First-principles data

Q: What does PBEsol on HSE06 geometries give for the mean line of the regular O atoms inside the β-Ga2O3 in a stack of amorphous SiO2 on β-Ga2O3(001) (remark: one small model of the interface)?
A: The 1σ site-to-site variation in initial-state ΔBE(O 1s) is 0.36 eV.